Calculated properties

Formula, Space group, Functional, Remark, Result
Ag5 Br6, C2/m, r2SCAN+rVV10, -, CIE L* 37; CIE 1976 a* coordinate -3; b* coordinate in CIELAB colour space -10; CIELAB chroma 10
Al3 Cu8 Y3, Immm, r²SCAN, -, Y 4d electron count per atom (filled states) 2.2; occupied Y 4d band centre relative to E_F -2.41 eV; Cu 3d electron count per atom (filled states) 9.7; occupied Cu 3d band centre relative to E_F -3.25 eV; Al 3p electron count per atom (filled states) 2.6; occupied Al 3p band centre relative to E_F -3.27 eV
Gd1 K1 Te6 Th1, Amm2, r2SCAN+rVV10, -, paramagnetic Curie–Weiss temperature -4.1 K
C8H16CuN8Pt, P-1, r2SCAN+rVV10, -, Cu 3d electron count per atom (filled states) 9.3; mean energy of the filled copper 3d states measured from the valence band edge -2.22 eV; Pt 5d electron count per atom (filled states) 8.6; mean energy of the filled platinum 5d states measured from the valence band edge -3.52 eV; C 2p electron count per atom (filled states) 2.7; mean energy of the filled carbon 2p states measured from the valence band edge -5.29 eV
Cl8 Hg1 Mn4, C2/m, r2SCAN+U, -, mean Hg Bader volume 42.3 Å³; mean Mn Bader volume 11.4 Å³; mean Cl Bader volume 28.7 Å³
Bi2 Mg1, Cmcm, r2SCAN+rVV10, -, imaginary part of the interband dielectric function at 3 eV 9.3; imaginary part of the interband dielectric function at 5 eV 5.9
Zr3NbAl2, P-3m1, r²SCAN, -, mean Zr Bader volume 17.4 Å³; mean Nb Bader volume 21.9 Å³; mean Al Bader volume 22.0 Å³
Bi1 O6 Rb3 Sr2, C2/m, r²SCAN, -, Rb 4p electron count per atom (filled states) 6.0; mean energy of the filled rubidium 4p states measured from the valence band edge -9.92 eV; Bi 6s electron count per atom (filled states) 1.1; mean energy of the filled bismuth 6s states measured from the valence band edge -7.84 eV; Bi 6p electron count per atom (filled states) 1.2; mean energy of the filled bismuth 6p states measured from the valence band edge -2.89 eV
C2 Nb1 Y2, C2/c, r²SCAN, -, modulus of elasticity in shear 84.6 GPa; Young's modulus 205 GPa; transverse contraction ratio 0.21; volumetric mass density 5.60 g/cm³; bulk modulus under hydrostatic loading 116 GPa; universal anisotropy factor A_U 0.30
NaLi2CuS2, Ibam, r²SCAN, -, zz component of the S electric-field-gradient tensor in its principal axis system 5.06 ×10²¹ V/m²; sulfur electric field gradient (EFG) asymmetry parameter 0.15; S quadrupolar coupling constant C_Q (absolute value) 8.48 MHz; highest nuclear quadrupole resonance frequency of sulfur 4.26 MHz
Al3 Ca2 Zn5, P-4m2, r²SCAN, -, unscreened free-electron (Drude) plasma energy 6.03 eV; unscreened plasma energy (minimum over polarisation directions) 5.64 eV; ħω of the lowest plasmon 12.60 eV; LSPR quality factor −ε′/ε″ (λ = 633 nm) 0.24; percentage of solar radiation absorbed by an opaque slab 32 %; daylight transmission at 10 nm thickness 23 %
Ag3 Ga1 In2 Se6, C2, r2SCAN+rVV10, -, energy above the ground-state hull 2 meV/atom; cohesive energy per atom 3.34 eV per atom; volumetric mass density 5.72 g/cm³
Mn6Co5Ir, Immm, r²SCAN, -, electronic DOS at the Fermi energy 0.71 per eV per atom
C9H10N2O5, P-1, r2SCAN+rVV10 shifted to the HSE06 gap, -, n(589 nm) at 37° from the b axis 1.53; n(589 nm) at 53° from the b axis 1.82; refractive index at 589 nm in a direction 48° from the a axis 1.85
YPt2Ga2, P4/nmm, r²SCAN, -, CIE L* 78; CIE 1976 a* coordinate 1; b* coordinate in CIELAB colour space 10; CIELAB chroma 10
La1 Sr2 Te3, P-3m1, r2SCAN+rVV10, -, closest La–Te contact distance 3.27 Å; closest Sr–Te contact distance 3.30 Å
ZnPt2Se3, P-3m1, r²SCAN, -, Zn 3d electron count per atom (filled states) 10; occupied Zn 3d band centre relative to E_F -7.20 eV; Pt 5d electron count per atom (filled states) 8.7; occupied Pt 5d band centre relative to E_F -3.71 eV; Se 4p electron count per atom (filled states) 4.4; occupied Se 4p band centre relative to E_F -3.98 eV
Pt1 Rh3 Sb4 Sr2, P-4m2, r²SCAN, -, electronic DOS at the Fermi energy 0.50 per eV per atom
Ag2 Cl8 Na1 Os1, P2/m, r2SCAN+rVV10, -, volume 23.6 Å^3/atom
Mn1 Nb1 O4, P2/c, r2SCAN+U, elastically unstable, elastic stiffness constant C46 75.2 GPa
Ba1 I1 O6 V1, P1, HSE, -, computed smallest direct gap 4.20 eV; computed electronic band gap E_g with SOC included 4.00 eV; computed lowest direct energy gap with spin–orbit effects 4.19 eV
Ge1 Mg2 N4 Si1, Pmn2_1, r²SCAN, -, mean Mg Bader volume 5.1 Å³; mean Ge Bader volume 8.8 Å³; mean Si Bader volume 3.3 Å³; mean N Bader volume 16.6 Å³
Ca1 Hf2 O6 Sr1, Imm2, r²SCAN, -, electron effective mass m_e* along the a direction 0.48 m_e; electron effective mass m_e* along the c direction 0.58 m_e; electron effective mass along [010] 1.9 m_e
NbCr4Sn, F-43m, r²SCAN, -, electronic DOS at the Fermi energy 0.55 per eV per atom